Computed values

Formula & Space group & System & Theory & Remark & Result \\
\hline
MgPt$_2$Al & P4/mmm & (110) face, 8.2 Å film & DFT-HSE06 & - & calculated band gap 0.0 eV \\
monoclinic aluminum orthoniobate & - & Se$_\text{Al}$, 1 in 6 & mTASK & - & net spin moment of the cell 0.999 μB; largest spin moment on one atom 0.406 μB \\
Cd$_5$HgSeTe$_5$ & P3m1 & Vac$_\text{Cd}^{0}$ (site 5 of 5), 36-atom cell & r²SCAN+rVV10 & doubtful: the moment doesn't fit the electron count, so bands are partly filled on this k-mesh & net spin moment of the cell 0.952 μB; largest spin moment on one atom 0.144 μB \\
SrSn$_2$Se$_3$ & P$\bar{3}$m1 & - & r²SCANh & - & calculated widest gap near the Fermi level 0.942 eV; calculated gap between filled and empty levels 0.942 eV \\